Within HSE, Ge₂AsTe₆ (C2/c, no. 15) is found to have a computed band gap including spin-orbit coupling of 0.00 eV.
Zn₃Ir₂Ca (Cmcm, no. 63) was studied in r²SCAN, where its computed band gap including spin-orbit coupling equals 0.00 eV.